First-principles data

Task: estimate the r²SCAN+rVV10 result for (0001)-oriented wurtzite-type Ga0.67Sc0.33N between Zr(0001) electrodes at zero bias (8 cation planes thick, ordered alloy with zigzag chains of the rarer cation, hcp Zr strained to fit the film, single domain) (remark: not checked against measurements; an interface reacted; rough, as the potential in the film isn't linear).
Answer: electric displacement field in the film's middle 118.9 μC/cm²